Calculated properties

## a-InGaO (In:Ga = 1:5), Ga atom (bonded to 5 O; 2.95 Å from the defect) at interstitial H (charge -1; as a hydroxyl; nearest metals Ga at 2.5 Å, In at 2.7 Å, Ga at 2.7 Å, Ga at 2.9 Å and Ga at 2.9 Å)
DFT-r2SCAN results
remark: such values missed their lab check; a learned potential made the glass; metals trap two of the electrons, and in HSE06 such forms are almost never as stable as charge +1
⁷¹Ga quadrupolar coupling constant C_Q: -9.8 MHz
electric-field-gradient (EFG) asymmetry η: 0.81

## a-GaZnO (Ga:Zn = 2:1), Ga atom (bonded to 4 O; 3.96 Å from the defect) at an O vacancy holding one H (charge +1; as H on metal; the missing O was bonded to 2 Ga and 1 Zn; nearest metals Ga at 2.1 Å, Zn at 2.4 Å, Ga at 2.5 Å, Ga at 2.6 Å and Zn at 3.2 Å)
LAK on r2SCAN geometries results
remark: such values missed their lab check; a learned potential made the glass
⁷¹Ga quadrupolar coupling constant C_Q: 9.3 MHz

## Ga2O3 in the amorphous phase, Ga atom (bonded to 5 O; 3.74 Å from the defect) at an O vacancy (charge +2; the missing O was bonded to 3 Ga; nearest metals Ga at 2.2 Å, Ga at 2.5 Å, Ga at 2.5 Å, Ga at 3.0 Å and Ga at 3.6 Å)
HSE06 on r2SCAN geometries results
remark: such values missed their lab check; a learned potential made the glass; the sign means little, as η is near 1
⁷¹Ga quadrupolar coupling constant C_Q: -5.7 MHz

## amorphous In-Ga-Zn oxide (In:Ga:Zn = 1:4:1), Ga atom (bonded to 4 O at 1.79 to 1.89 Å), defect-free, quenched sample 6
r2SCAN with semicore states results
remark: such values missed their lab check; a learned potential made the glass
⁷¹Ga quadrupolar coupling constant C_Q: -21.8 MHz